| Formula | Space group | Case | Method | Remark | Result |
|---|---|---|---|---|---|
| CrVO4-type indium(III) phosphate | - | lithium interstitial | HSE06 | further charges may be stable | (0/+1) level relative to the valence band maximum 4.38 eV; (0/+1) level's depth below the conduction band minimum 0.08 eV |
| Au₂Cl₈Re | P1̄, no. 2 | - | r2SCAN+rVV10 | - | layer height h from lowest to highest nucleus 3.20 Å; interlayer spacing in the crystal 4.73 Å; closest interlayer contact distance 3.23 Å |